First-principles data

Calculations on the (10-3) surface of Zr19Te20 (Pm) with r2SCAN meta-GGA yield an E_surf of 0.90 J/m².
With r2SCAN meta-GGA, we obtain for Lu4NiAu3Pb4 (No. 215) a shear modulus G of 40 GPa and a Young's modulus of 103 GPa.
With G₀W₀@r2SCAN (with r2SCAN's spin-orbit coupling added), we obtain for Ca7Cd4Sb4Te5 (No. 166) a calculated minimum direct band gap (G0W0+SOC) of 1.14 eV and a calculated Eg,dir − Eg (G0W0+SOC) of 0.00 eV.
With r2SCAN meta-GGA, we obtain for Na2Mg3W5N10 (No. 160) a magnetic moment per atom of 0.00 μ_B/atom.
Calculations on YCoSi3 (No. 107) with r2SCAN meta-GGA yield an atomic volume of 15.5 Å^3/atom.
With MS2, we obtain for blue gold (AuIn2) a ρ of 10.14 g/cm3 and an electronic DOS g(EF) of 0.34 per eV per atom. Measurements on it find a density of 10.3 g/cm³.
Calculations on HfGaSb (No. 129) with r2SCAN+rVV10 yield a shear modulus G of 45 GPa and a Young's modulus of 118 GPa.
With HSE06 hybrid DFT, we obtain for In8W7Se15S7 (R3) a calculated Eg^dir of 0.98 eV and a calculated Eg (with SOC) of 0.84 eV.